| crystal | symmetry | method | result |
|---|---|---|---|
| V4Pd3Te16 | C2/m, monoclinic | r2SCAN+rVV10 | NN V–Te separation 2.58 angstrom; NN Pd–Te separation 2.68 angstrom |
| FeRh2B | Pnma | r2SCAN | mean Bader basin volume V_Bader of Fe 9.9 Å³; mean Bader basin volume V_Bader of Rh 15.2 Å³; mean Bader basin volume V_Bader of B 7.2 Å³ |
| orthorhombic potassium thiocyanate | - | r2SCAN | elastic stiffness C44 9.0 GPa; elastic stiffness C55 7.7 GPa; elastic stiffness C66 19.0 GPa |
| Ni2CuGeO6 | R3, rhombohedral | r2SCAN+U | μ_Cu -0.94 Bohr magnetons |
| C10H14FN5O5 | P21, monoclinic | r2SCAN+rVV10 | formation energy -0.4 eV per atom |
| C11H9FN2O2 | P-1, triclinic | r2SCAN+rVV10 | main component Vzz of the EFG tensor at F 28.8 ×10²¹ V/m²; ηQ(F) 0.10 |
| Ni8Co4Mn | C2/m, monoclinic | r2SCAN | closest Co–Co contact distance 2.43 angstrom; NN Co–Ni separation 2.44 angstrom; closest Ni–Ni contact distance 2.46 angstrom; NN Mn–Ni separation 2.48 angstrom |
| Cr2FeSe4 | C2/m, monoclinic | r2SCAN | mean Bader basin volume V_Bader of Fe 11.6 Å³; mean Bader basin volume V_Bader of Cr 10.5 Å³; mean Bader basin volume V_Bader of Se 25.8 Å³ |
| SrMg3Ge2 | C2/m | r2SCAN | NN Mg–Ge separation 2.65 angstrom; NN Sr–Ge separation 3.34 angstrom |
| NpIn2Br4F2 | C2/m, monoclinic | r2SCAN+rVV10 | VBM offset between the two spin channels 0.14 eV; width of the fully spin-polarized energy window above the CBM 0.46 eV |
| FeMgY | Cmcm, orthorhombic | r2SCAN | magnetic moment per atom 0.0 μ_B/atom |
| TlSbSeS | P-1 | r2SCAN+rVV10 | NN Sb–S separation 2.47 angstrom; NN Sb–Se separation 2.58 angstrom; NN Tl–S separation 3.08 angstrom |
| rhombohedral cesium germanium bromide | R3m, rhombohedral | r2SCAN+rVV10 | 5p orbital population per Cs atom (occupied states) 6.0; cesium 5p band centre (filled states only, valence band top at zero) -8.74 eV; 4s orbital population per Ge atom (occupied states) 1.9; germanium 4s band centre (filled states only, valence band top at zero) -7.23 eV; 4p orbital population per Ge atom (occupied states) 1.8; 4p orbital population per Br atom (occupied states) 5.4 |
| Sc2InSn3 | I41/amd | r2SCAN | free-carrier plasma frequency 4.29 eV; Fermi velocity vF (rms) 6.30 ×10⁵ m/s; ρ0λ product 18.3 ×10⁻¹⁶ Ω m²; ωp,min 2.61 eV; maximum plasma frequency 4.92 eV; ρ0λ along the best axis 14.1 ×10⁻¹⁶ Ω m² |
| RhYSb | Pnma, orthorhombic | r2SCAN | mean Bader charge on yttrium atoms 1.70 e; mean Bader charge on rhodium atoms -1.17 e; mean Bader charge on antimony atoms -0.53 e |
| Al10Si2O19 | Pm | r2SCAN | 3p orbital population per Al atom (occupied states) 0.7; aluminum 3p band centre (filled states only, valence band top at zero) -4.12 eV; 3p orbital population per Si atom (occupied states) 0.9; silicon 3p band centre (filled states only, valence band top at zero) -5.77 eV; 2p orbital population per O atom (occupied states) 5.2; oxygen 2p band centre (filled states only, valence band top at zero) -3.26 eV |